Crystal	Case	Theory	Remark	BE(O 1s) relative to E_vac of the surface prior to adsorption (single-line experimental calibration) [eV]	O 1s binding energy shift relative to the substrate peak [eV]
bare (10-10) facet of hexagonal wurtzite ZnO	surface O atom (bonded to Zn, and to Si of the adsorbate; 1.3 Å above the adsorbate-free surface's top heavy atom) beside the adsorbed product of the step SiH3* → SiH2* + H* (earlier: SiH3(NiPr2) dissociates at its bond to NiPr2), coverage 0.75 per nm²	PBEsol ΔSCF on r2SCAN+rVV10 geometries	its lab check passed, but had no case like this; the product may have lower forms	535.49	-0.13